Simulation summary

[DFT (LDA)] bilayer MoSSe with the Se–Se interface (S–Mo–Se/Se–Mo–S) and AbA BcB stacking, at +2% biaxial strain, sites lettered from the bottom, anions in capitals (remark: not checked against measurements): absolute VBM position (referenced to the vacuum above) = -5.921 eV, E_CBM − E_vac (top side) = -4.856 eV
[r2SCAN+rVV10//rev-vdW-DF2] SiH3Cl adsorbate on the Si-terminated (011) surface of IrSi (axis setting b < a < c) precovered with 8.9 Cl atoms per nm², 1.57 nm² cell (remark: the same calculation in rev-vdW-DF2 missed its lab check on clean surfaces; an adsorbed state may be short-lived): ΔE_ads relative to the clean surface (positive = weaker adsorption) = 0.14 eV
[RPBE//rev-vdW-DF2] CHC(CH)N(a) → CHCCH(a) + N(a) on CoSi2(110)-Co/Si (remark: the surface itself rearranges): intrinsic activation energy of the surface step, from the adsorbed reactant = 1.81 eV
[DFT-HSE06] zincblende indium(III) phosphide, pair made of silicon on the indium site and a vacancy on the indium sublattice, charge -1, spin 1/2, about C1 symmetry, nucleus: P with 3 In at 2.55 to 2.56 Å, with the most spin: integrated spin magnetization in the atom's Voronoi volume = 0.746 electrons, PAW-sphere s spin population of the atom = 0.022 electrons, atomic p spin population ρ_p (PAW sphere) = 0.371 electrons, d-projected spin magnetization within the atom's PAW sphere = -0.001 electrons
[PBEsol on HSE06 geometries] cubic yttria in No. 206, calcium on the yttrium site, charge 0, spin 1/2, on the Y site with 6 O at a mean 2.28 Å, about C1 symmetry (remark: a lower, rearranged state exists): spin population summed over all Ca atoms = 0.00 electrons, spin population summed over all O atoms = 1.02 electrons, spin population summed over all Y atoms = -0.02 electrons
[r2SCAN+rVV10] polar Pca2₁ phase of ZrO2 with 6.25 cat.% Sr and 6.25 cat.% Mo, stress-free, one quasi-random Zr28Sr2Mo2O64 cell: average bond length l_av of Sr = 2.399 angstrom
[r2SCAN+rVV10 on rev-vdW-DF2 geometries] (110) face of bare copper, ordered monolayer of the phosphonic acid C18H39O3P (R-PO(OH)2 → RPO3H* + ½ H2, R = octadecyl) (remark: not checked against measurements; a thicker slab binds a little more weakly; a small difference, which magnifies errors): differential reaction energy per molecule from 3.19 to 3.72 molecules/nm² (negative = favorable) = -5.0 eV, differential reaction energy per molecule from 3.72 to 4.46 molecules/nm² (negative = favorable) = -4.7 eV
[rev-vdW-DF2] unfunctionalized AlN(10-10), ordered monolayer of C6H6O (R-OH → RO* + H*, R = phenyl, H* on a surface anion) (remark: this kind of calculation missed its lab check): grafting density σ with minimum energy per molecule (σ = 2.59, 3.24 or 4.32) = 3.24 molecules/nm²